DFT results

compound	space group	system	method	remark	result
TaN (tantalum nitride)	P6̄m2, hexagonal	one B atom captured by the Ta monovacancy, B coordinated by 2 N, vacancy formation energy included, B from B₂H₆ releasing H₂, removed Ta referenced to elemental Ta	PBEsol on rescaled r2SCAN geometries	not checked against measurements	solution energy (without zero-point energy) 5.11 eV; solution energy (with zero-point energy from r2SCAN) 4.80 eV
gaseous AsOF	-	name: fluorooxoarsenic	binary-encounter-Bethe (BEB) theory on Hartree-Fock orbitals with an ωB97M-V threshold	not checked against measurements	total electron-impact ionization cross section at 100 eV 5.27 Å²; total electron-impact ionization cross section at 200 eV 4.53 Å²; total electron-impact ionization cross section at 500 eV 2.84 Å²; total electron-impact ionization cross section at 1000 eV 1.76 Å²
amorphous In-Ga mixed oxide with a molar In-to-Ga ratio of 3:1	-	In atom (bonded to 6 O at 2.11 to 2.45 Å), non-defective cell, melt-quench realization 4	HSE06 on r2SCAN geometries	such values missed their lab check, which had only other elements; a learned potential made the glass	quadrupole coupling C_Q of ¹¹⁵In -126 MHz
AlMe3 adsorbed on a free monolayer of MoS2, with one top S in 16 missing	-	coverage 0.72 per nm², intact	RPA@PBEsol//r2SCAN+rVV10	not checked against measurements; counts from the monomer, though the vapour can be largely dimers	adsorption energy (negative if bound) -0.48 eV
a-InGaZnO₄ model prepared by cooling at 3 K/ps	-	O atom (bonded to 2 Ga and 2 Zn; 2.86 Å from the defect) at an O vacancy (charge 0; the missing O was bonded to 2 Ga and 1 Zn; nearest metals Zn at 1.4 Å, Ga at 1.6 Å, Ga at 2.6 Å, Ga at 3.2 Å and Zn at 3.5 Å)	DFT (r2SCAN)	not checked against measurements; a learned potential made the glass; with the core hole its sign may differ	initial-state O 1s binding-energy shift (relative to its element's mean in the defect-free film) 0.32 eV; initial-state O 1s binding-energy shift (relative to the same atom without the defect) -0.07 eV
Ni/Si-terminated NiSi(111) with adsorbed SiF₂	-	-	rev-vdW-DF2	some starts fell apart, so it may be short-lived	zero-point energy change on adsorption 0.06 eV; net Bader charge on the adsorbate -0.11 e; work function change on adsorption (one adsorbate per 1.16 nm²) 0.34 eV; highest harmonic wavenumber of the adsorbate 853 cm-1
F loss from CH₃CHF₂⁺ to give CH₃CHF⁺ in the gas phase	-	parent molecule: 1,1-difluoroethane	ωB97M-V//ωB97X-D3(BJ)	not checked against measurements	dissociation energy at 0 K 1.41 eV
reaction 2 NiCp2(g) + SiH4(g) → Ni2Si(s) + 4 CpH(g)	-	-	r2SCAN+rVV10//rev-vdW-DF2	this method missed its lab check, putting depositions too far uphill	electronic reaction energy -2.86 eV; reaction free energy with each gas at 1 bar (200 °C) -3.36 eV; reaction free energy with each gas at 1 bar (300 °C) -3.51 eV; reaction free energy with each gas at 1 bar (400 °C) -3.65 eV
gas-phase ligand-exchange reaction Ga(CH₃)₃ + TiCl₄ → Ga(CH₃)₂Cl + Ti(CH₃)Cl₃	-	-	ωB97M-V//ωB97X-D3(BJ)	not checked against measurements; a lower saddle may exist	transition-state enthalpy at 298 K (relative to the separated reactants, singlet path, step 2 of 2) 2.4 kJ/mol
the gas-phase ligand exchange IrCp(CO)2 + AlCl3 → IrCl(CO)2 + AlCpCl2	-	-	PW6B95-D3(BJ) on a saddle from the learned potential OrbMol-v2	not checked against measurements; DFT didn't confirm this saddle	transition-state electronic energy relative to the separated reactants (singlet path, step 1 of 2) 32.8 kJ/mol
polar o-phase of Hf₀.₅Zr₀.₅O₂ (Pca2₁)	-	(101) film, +1% epitaxial strain, one Hf₁₆Zr₁₆O₆₄ SQS supercell	HSE06 on r2SCAN+rVV10 geometries	not checked against measurements	computed band gap 5.69 eV
gas-phase oxidative addition Ru(cod)(CO)2 + H2 → RuH2(cod)(CO)2	-	cod: 1,5-cyclooctadiene	ωB97M-V//ωB97X-D3(BJ)	this method missed its lab check on transition metals' reaction enthalpies	reaction enthalpy at 298 K -100.4 kJ/mol; Gibbs energy of reaction at 100 °C and 1 bar -51.8 kJ/mol; Gibbs energy of reaction at 200 °C and 1 bar -38.5 kJ/mol; Gibbs energy of reaction at 300 °C and 1 bar -25.0 kJ/mol; Gibbs energy of reaction at 400 °C and 1 bar -11.6 kJ/mol